{"compound": "AlHf", "space_group": "Cmcm", "system": "randomly distributed Hf_Al substitutional defects, mean over directions with stationary atoms, defect-to-lattice-site ratio 6.2:100, or 12% of the aluminum positions", "method": "PBEsol + Kubo-Greenwood", "remark": "not checked against measurements", "residual electrical resistivity [μΩ-cm]": 118, "residual electrical resistivity normalized by defect concentration [μΩ cm per % of sites]": 19}
{"compound": "adsorbate-free α-Al2O3(0001)", "system": "reaction AlCl3(PMe3)* + 3 H* (on O) → Al vacancy holding 3 H + AlCl3(PMe3)(g) at a top Al atom (originally bonded to 3 O), 1.37 nm² surface cell", "method": "rev-vdW-DF2//r2SCAN+rVV10", "remark": "not checked against measurements; a state may be metastable", "desorption energy of the etching product [eV]": 2.63}
{"compound": "polar orthorhombic (Pca21) HfO2 with Y on 6.25% of the cation sites and compensating vacancies on 1.56% of the O sites, with the dopants filling adjacent cation planes in turn, normal to the polar phase's b axis", "system": "unclamped Hf30Y2O63 supercell, homogeneous polarization inversion that interconverts the polar and nonpolar layers", "method": "DFT (r2SCAN)", "remark": "not checked against measurements; another path to the same state is lower", "ferroelectric switching barrier [meV per formula unit]": 73.9}
{"compound": "Si-N bond-breaking reaction in wet etching of silicon nitride by aqueous F⁻ (cluster model Si(NH2)2F-NHSiH3)", "system": "plus 4 explicit H2O, etchant conc. 1 M, proceeding associatively", "method": "r2SCAN-D4/SMD//B3LYP-D4", "remark": "this method missed its lab check; the change with temperature is unreliable; probably overstates the barrier, as another protonated group would leave first; ωB97M-V's Si-N barriers are far below those from measured etch rates", "decadic logarithm of the Eyring–Polanyi rate per bond in s⁻¹ at 80 °C with etchant at 1 mol dm⁻³": 1.9}
{"compound": "gaseous SO3", "system": "name: sulfur trioxide", "method": "r2SCAN-D4//ωB97X-D3(BJ)", "remark": "this method's mean absolute error is over its lab check's limit", "vertical ionization energy [eV]": 12.46, "EA_ad [eV]": 2.26}
{"compound": "cubic perovskite BRh3Sc", "system": "relaxed using the r2SCAN functional", "method": "hybrid DFT (HSE06)", "ρ₀ × λ, isotropic constant electron mean free path [×10⁻¹⁶ Ω m²]": 14.0}
{"compound": "aqueous-phase silicon–oxygen bond scission by HF2⁻ in silicon oxynitride modeled as the Si(NHSiH3)2(OH)-OSiH3 cluster", "system": "plus 3 explicit H2O, etchant conc. 1 M, proceeding associatively", "method": "ωB97M-V/C-PCM//B3LYP-D4", "remark": "this method missed its lab check; the change with temperature is unreliable", "decadic logarithm of the Eyring–Polanyi rate per bond in s⁻¹ at 80 °C with etchant at 1 mol dm⁻³": 3.4}
{"compound": "thermal ALD of TiAl on Al-terminated γ-TiAl(110) from Ti(CH3CH(CH3)O)4, then Al(CH3)3", "system": "doses: 10 Pa for 2 s then 100 Pa for 10 s, with 5 s purges", "method": "a mean-field microkinetic model on rev-vdW-DF2 (worse than guessing on published processes)", "remark": "this model missed its lab check; the model has no sink for the precursor's carbon, so any that stays limits growth; saturation is unsure, as dense layers rebuild the surface; the cycles deposit an excess of the co-reactant's metal, with solid C favoured; the co-reactant alone keeps depositing its own metal", "net growth per cycle (GPC) of Al at 400 °C [atoms/nm²]": 3.3, "net growth per cycle (GPC) of Ti at 400 °C [atoms/nm²]": 0.00}
{"compound": "(100) surface of antipolar orthorhombic (Pbca) ZrO2", "system": "long axis a, with water at a chemical potential of -1.0 eV from a free molecule's energy at 0 K, lowest termination found", "method": "r2SCAN+rVV10", "remark": "not checked against measurements", "water coverage [H2O per nm²]": 7.5}
{"compound": "Si–O bond cleavage in Si(OH)3-OSi(OH)3 (a cluster model of SiO2) by H2O2 in aqueous solution with the reagent's O–O bond left intact", "system": "plus 3 explicit H2O, etchant conc. 1 M, proceeding associatively", "method": "r2SCAN-D4/SMD//B3LYP-D4", "remark": "this method missed its lab check", "reactant-complex free energy at 25 °C, referenced to the free reactants [kJ/mol]": 0.3, "ΔG‡(TS1) vs. separated reactants (Si–O formation + H transfer, 25 °C) [kJ/mol]": 56.7, "Gibbs free energy of the first intermediate (adduct) relative to the separated reactants at 25 °C [kJ/mol]": 52.3, "Gibbs energy ΔG of transition state 2 (transfer of hydrogen) relative to the infinitely separated reactants at 25 °C [kJ/mol]": 59.6, "G(INT2, adduct) − G(separated reactants) at 25 °C [kJ/mol]": 64.1, "Gibbs free energy change from the isolated reactants to transition state 3 (silicon–oxygen bond scission) at 25 °C [kJ/mol]": 68.7}
{"compound": "Co at the Σ5 (310)[001] symmetric tilt grain boundary in fcc Rh", "system": "substituted for Rh, areal solute concentration 4.38 atoms/nm²", "method": "LDA + Landauer transport", "remark": "the same calculation in r2SCAN missed its lab check on pure metals' clean boundaries; the solute changed the boundary's structure; the functionals differ widely on the added resistance; what a magnetic solute adds depends strongly on the functional; may not be converged", "segregation-induced change in GB specific resistance [fΩ m²]": -0.048, "areal resistance [fΩ m²]": 0.494, "mean reflection coefficient for electrons [%]": 53.8, "area-normalized Landauer conductance [×10¹⁵ S/m²]": 1.089}
{"compound": "gas-phase dissociative ionization e⁻ + mmp → CH3OCH2C(O)CH3⁺ + CH3 + 2 e⁻", "system": "parent molecule: 1-methoxy-2-methyl-2-propoxyl radical", "method": "B2GP-PLYP-D3(BJ)//ωB97X-D3(BJ)", "remark": "not checked against measurements", "E_th (thermochemical, 0 K) [eV]": 8.99}
{"compound": "diamond cubic Si", "space_group": "Fd-3m", "system": "interstitial Fe next to interstitial H, charge +2, spin 3/2, about Cs symmetry, nucleus: Si with 4 Si at 2.35 to 2.39 Å and 1 Fe at 2.81 Å, 2.81 Å from the atom with the most spin", "method": "hybrid DFT (HSE06)", "Voronoi atomic spin population ρ [electrons]": -0.015, "PAW-sphere s spin population of the atom [electrons]": 0.001, "site-projected net spin of p character (PAW sphere) [electrons]": -0.009, "d-orbital spin population in the atom's PAW sphere [electrons]": 0.002}
{"compound": "initially clean Pd(110) after adsorption of 4.7 Cl atoms per nm²", "system": "reaction HCl(g) → Cl(surface) + 1/2 H2(g), 0.86 nm² surface cell", "method": "rev-vdW-DF2//r2SCAN+rVV10", "remark": "r2SCAN+rVV10 missed its lab check; its electronic state is in doubt; r2SCAN+rVV10's magnetism here may be an artefact", "coverage-averaged reaction energy, 0 → this coverage [eV]": -1.05}
{"compound": "clean Co(0001)", "system": "surface Co atom (bonded to 9 Co, and to Cl of the adsorbate; 0.1 Å above the adsorbate-free surface's top heavy atom; one of 6 alike) beside reacted AlCl3 (split into AlCl (on Co) and 2 × Cl (on Co)), surface coverage 1.19 nm⁻²", "method": "PBEsol ΔSCF on r2SCAN+rVV10 geometries", "remark": "its lab check passed, but had no case like this; other products may be lower; about the mean of a spin-split line", "Co 2p3/2 binding energy shift relative to the substrate peak [eV]": -0.18}
{"compound": "a-In-Ga-O (cation ratio In:Ga = 3:1)", "system": "In atom (neighbours O at 2.08, 2.09, 2.17, 2.17, 2.25 and 2.33 Å; nearest metal Ga at 3.38 Å; 4.96 Å from the defect) at an O vacancy (charge +1; the missing O was bonded to 2 In and 1 Ga; nearest metals Ga at 1.8 Å, In at 2.1 Å, In at 2.7 Å, In at 2.9 Å and In at 3.7 Å)", "method": "DFT (r2SCAN)", "remark": "a learned potential made the glass; this form is never the stable one in HSE06", "integrated s spin density within the atom's PAW sphere [electrons]": 0.003, "spin-up minus spin-down p occupancy of the atom's PAW sphere [electrons]": 0.002, "d-projected spin population within the atomic PAW sphere [electrons]": 0.001}